First-principles data

Task: estimate the r²SCAN result for an In atom (bonded to 6 O; to 5 O without the defect; 3.14 Å from the defect) at interstitial H (charge +1; as a hydroxyl; nearest metals In at 2.8 Å, Zn at 2.9 Å, In at 3.0 Å, Zn at 3.0 Å and In at 3.1 Å) in low-density amorphous InGaZnO4 (5.24 g/cm³) (remark: not checked against measurements; a learned potential made the glass; includes a lasting rearrangement of the glass; without the cell's charged background, about 0.2 eV higher per unit of positive charge; with the core hole its sign may differ).
Answer: initial-state In 1s binding-energy shift (relative to its element's mean in the defect-free film) -0.15 eV and initial-state In 1s binding-energy shift (relative to the same atom without the defect) -0.17 eV

Q: What does r²SCAN give for an In atom (bonded to 6 O; 2.82 Å from the defect) at interstitial H (charge -1; as H on metal; nearest metals In at 1.8 Å, In at 2.1 Å, In at 2.8 Å, In at 2.8 Å and In at 2.8 Å) in amorphous oxide with a metal composition of In:Ga:Zn = 10:1:1 (remark: not checked against measurements; a learned potential made the glass; usually not the lowest form at this charge; without the cell's charged background, about 0.2 eV higher per unit of positive charge; with the core hole its sign may differ)?
A: The initial-state In 1s binding-energy shift (relative to its element's mean in the defect-free film) is -0.61 eV and the initial-state In 1s binding-energy shift (relative to the same atom without the defect) is -0.06 eV.

Task: estimate the r²SCAN result for an In atom (neighbours O at 2.06, 2.14, 2.21 and 2.30 Å; H at 1.78 Å; nearest metal In at 3.14 Å; 1.78 Å from the defect) at an O vacancy holding one H (charge -1; as H on metal; the missing O was bonded to 3 In and 1 Zn; nearest metals In at 2.0 Å, In at 2.1 Å, Zn at 2.3 Å, In at 2.5 Å and Zn at 3.3 Å) in amorphous oxide with a metal composition of In:Ga:Zn = 2:1:1 (remark: not checked against measurements; a learned potential made the glass; it may ionize in a larger cell; metals trap two of the electrons, and in HSE06 such forms are almost never as stable as charge +1; includes a lasting rearrangement of the glass; without the cell's charged background, about 0.2 eV higher per unit of positive charge; with the core hole its sign may differ).
Answer: initial-state In 1s binding-energy shift (relative to its element's mean in the defect-free film) 0.18 eV and initial-state In 1s binding-energy shift (relative to the same atom without the defect) 0.28 eV